Computed values

Task: estimate the PBEsol result for the (11-20) CoCu surface [P-6m2] (8.6 Å film).
Answer: average nearest-neighbor distance 2.370 Å, separation of the film's two opposite outermost atomic planes 7.370 Å and shortest interatomic contact 2.281 Å